Computed values

According to HSE, Ba2Ga (I4/mcm, No. 140) has a c33 of 37.08 GPa, a c44 of 7.83 GPa, an isotropic Poisson ratio (VRH) of 0.268, a polycrystalline longitudinal sound velocity of 2.641 km s⁻¹, a transverse wave speed cT in a polycrystalline solid of 1.487 km s⁻¹ and a Debye temperature from elastic wave velocities of 138.7 K.
According to GGA-PBEsol, LaRh2Cu4 (I4/mmm, No. 139) has a c33 of 246.8 GPa, a c44 of 44.65 GPa, an isotropic Poisson ratio (VRH) of 0.353, a polycrystalline longitudinal sound velocity of 4.784 km s⁻¹, a transverse wave speed cT in a polycrystalline solid of 2.281 km s⁻¹ and a Debye temperature from elastic wave velocities of 311.0 K.
According to AM05, LiNa2CuO2 (I4/mmm, No. 139) has a c33 of 237.0 GPa, a c44 of 15.87 GPa, an isotropic Poisson ratio (VRH) of 0.256, a polycrystalline longitudinal sound velocity of 5.591 km s⁻¹, a transverse wave speed cT in a polycrystalline solid of 3.201 km s⁻¹ and a Debye temperature from elastic wave velocities of 437.4 K.
At the GGA-PBEsol level, Li2MgSiSe4 (I-4, No. 82) shows a c33 of 45.08 GPa, a c44 of 20.43 GPa, an isotropic Poisson ratio (VRH) of 0.333, a polycrystalline longitudinal sound velocity of 3.972 km s⁻¹, a transverse wave speed cT in a polycrystalline solid of 1.987 km s⁻¹ and a Debye temperature from elastic wave velocities of 231.9 K.
At the HSE12s level, MgAs2 (I4122, No. 98) shows a c33 of 90.17 GPa, a c44 of 27.71 GPa and an isotropic Poisson ratio (VRH) of 0.286.
At the GGA-PBEsol level, Ba2ZrGeO6 (P4/mmm) shows a c33 of 312.1 GPa, a c44 of 106.2 GPa, an isotropic Poisson ratio (VRH) of 0.233, a polycrystalline longitudinal sound velocity of 6.766 km s⁻¹, a transverse wave speed cT in a polycrystalline solid of 3.990 km s⁻¹ and a Debye temperature from elastic wave velocities of 555.2 K.
At the rVV10 level, Sn2MoS3Te3 (P3m1) shows a c33 of 42.77 GPa, a c44 of 8.35 GPa and an isotropic Poisson ratio (VRH) of 0.342.
At the LDA level, Na2TeO4 (I-42m, No. 121) shows a c33 of 20.12 GPa, a c44 of 3.37 GPa, an isotropic Poisson ratio (VRH) of 0.409, a polycrystalline longitudinal sound velocity of 3.132 km s⁻¹, a transverse wave speed cT in a polycrystalline solid of 1.229 km s⁻¹ and a Debye temperature from elastic wave velocities of 158.8 K.
At the HSE level, Sr2PtPd3 (R-3m, No. 166) shows a c33 of 162.2 GPa, a c44 of 34.91 GPa, an isotropic Poisson ratio (VRH) of 0.320, a polycrystalline longitudinal sound velocity of 3.900 km s⁻¹, a transverse wave speed cT in a polycrystalline solid of 2.005 km s⁻¹ and a Debye temperature from elastic wave velocities of 245.2 K.
At the HSE level, LaPdNiP2 (I-4m2, No. 119) shows a c33 of 231.0 GPa, a c44 of 87.42 GPa, an isotropic Poisson ratio (VRH) of 0.292, a polycrystalline longitudinal sound velocity of 5.561 km s⁻¹, a transverse wave speed cT in a polycrystalline solid of 3.014 km s⁻¹ and a Debye temperature from elastic wave velocities of 394.8 K.
At the GGA-PBEsol level, CaNiZnSi2 (I-4m2, No. 119) shows a c33 of 195.5 GPa, a c44 of 64.29 GPa, an isotropic Poisson ratio (VRH) of 0.260, a polycrystalline longitudinal sound velocity of 6.248 km s⁻¹, a transverse wave speed cT in a polycrystalline solid of 3.558 km s⁻¹ and a Debye temperature from elastic wave velocities of 468.9 K.
At the HSE level, Zr3Zn2In (P4/mmm) shows a c33 of 138.6 GPa, a c44 of 74.50 GPa, an isotropic Poisson ratio (VRH) of 0.318, a polycrystalline longitudinal sound velocity of 4.655 km s⁻¹, a transverse wave speed cT in a polycrystalline solid of 2.407 km s⁻¹ and a Debye temperature from elastic wave velocities of 297.5 K.
According to GGA-PBEsol, LiLuS2 (I41/amd) has a c33 of 83.47 GPa, a c44 of 36.50 GPa, an isotropic Poisson ratio (VRH) of 0.215, a polycrystalline longitudinal sound velocity of 4.716 km s⁻¹, a transverse wave speed cT in a polycrystalline solid of 2.841 km s⁻¹ and a Debye temperature from elastic wave velocities of 352.0 K.
At the GGA-PBEsol level, W3NbSi8 (P4/mmm) shows a c33 of 519.3 GPa, a c44 of 208.4 GPa, an isotropic Poisson ratio (VRH) of 0.178, a polycrystalline longitudinal sound velocity of 7.218 km s⁻¹, a transverse wave speed cT in a polycrystalline solid of 4.519 km s⁻¹ and a Debye temperature from elastic wave velocities of 620.7 K.
At the GGA-PBEsol level, Al4AsSe3 (I4/mmm, No. 139) shows a c33 of 147.7 GPa, a c44 of 26.00 GPa, an isotropic Poisson ratio (VRH) of 0.298, a polycrystalline longitudinal sound velocity of 5.249 km s⁻¹, a transverse wave speed cT in a polycrystalline solid of 2.815 km s⁻¹ and a Debye temperature from elastic wave velocities of 350.0 K.
According to GGA-PBEsol, ZnY2ScC (P4/mmm, No. 123) has a c33 of 194.7 GPa, a c44 of 51.85 GPa, an isotropic Poisson ratio (VRH) of 0.215, a polycrystalline longitudinal sound velocity of 5.842 km s⁻¹, a transverse wave speed cT in a polycrystalline solid of 3.520 km s⁻¹ and a Debye temperature from elastic wave velocities of 421.1 K.